| Formula | Symmetry | Method | Remark | Magnetic moment per atom [μB per atom] |
|---|---|---|---|---|
| CuGaS2 | No. 140 | r²SCAN | - | 0.00 |
| Sc6CoSb2 | No. 189 | GGA-PBEsol | - | 0.00 |
| AgNOF4 | No. 14 | r²SCAN | - | 0.00 |
| GaV2O4 | P2/c | r2SCAN+U+rVV10 | - | 0.00 |
| Ga2GeSi2Te3 | No. 160 | rev-vdW-DF2 | - | 0.00 |
| RbSiB3 | No. 166 | r²SCAN | - | 0.00 |
| WOCl4 | No. 79 | r2SCAN+U+rVV10 | - | 0.00 |
| Mg2ScNbO6 | No. 146 | r²SCAN | - | 0.00 |
| WMoO2Cl4 | No. 12 | r2SCAN+U+rVV10 | - | 0.00 |
| ZnInGeN3 | No. 4 | r²SCAN | - | 0.00 |
| BiPtS3 | No. 11 | r2SCAN+rVV10 | - | 0.00 |
| BiIrO3 | No. 201 | r2SCAN+rVV10 | - | 0.00 |
| GdV | No. 12 | r²SCAN | the magnetic order is undecided | 4.04 |
| MnAu6Zn | No. 12 | r²SCAN | the magnetic order is undecided | 0.54 |
| GeTeSe | C2/m | r2SCAN+rVV10 | - | 0.00 |
| YMoN3 | No. 9 | r2SCANh | - | 0.00 |
| K2VMnH6 | No. 225 | r2SCAN+rVV10 | - | 0.80 |
| CrHfO5 | No. 24 | r2SCAN+rVV10 | - | 0.00 |
| YFeIr | Imma | r²SCAN | - | 0.90 |
| Cs2Ag3HfF12 | No. 5 | r²SCAN | - | 0.00 |
| Ti5Si | R32 | r²SCAN | - | 0.00 |
| Be19SiO2N10 | P63/mmc | r²SCAN | - | 0.00 |
| TiSi2N4 | No. 62 | r²SCAN | - | 0.00 |
| Li8Mn3Si4O15 | No. 4 | r2SCAN+U | - | 0.00 |
| TiCu2Au | No. 59 | r²SCAN | the magnetic order is undecided | 0.00 |
| Y4CoSi2 | No. 8 | r²SCAN | the magnetic order is undecided | 0.00 |
| AuSbTe3 | No. 194 | r2SCAN+rVV10 | - | 0.00 |
| CaZnZrS4 | No. 91 | r²SCAN | - | 0.00 |
| W6Ge | No. 129 | r²SCAN | - | 0.00 |
| Ta3C2O2 | P-3m1 | r2SCAN+rVV10 | the magnetic order is undecided | 0.06 |
| Pa2IrAl3 | No. 194 | r²SCAN | - | 0.00 |
| La2(Te2O5)(SO3)(SO4) | No. 1 | r2SCAN+rVV10 | - | 0.00 |